First-principles data

Crystal; Symmetry; Theory; Remark; Volume [Å³ per atom]
Nb2WGe2; #127; vdW-DF3-opt1; -; 16.0
Lu3ScNi2Ga2; #107; SevenNet-0 (machine-learned potential); -; 19.0
Ho2Fe6BC3; #187; r2SCAN; doubtful: it relaxed to a cell whose proportions differ from the given one's by over 8%; 10.5
Ta6Zn7; #166; PBEsol; -; 15.0